Calculated properties

## monolayer NbOI2 in the NbOI2-type structure, under -1% biaxial strain, relaxed from a polar initial structure
r2SCAN results
remark: not checked against measurements
lattice constant along the metal-oxygen chain axis: 3.876 Å
lattice constant along the halogen-bridged axis: 7.474 Å
thickness between its outer atomic planes: 4.61 Å
metal dimerization (long minus short metal-metal distance across the halogen bridges): 1.264 Å
in-plane 2D polarization: 96 pC/m
effective charge of a metal atom over its polar displacement: 9.8 e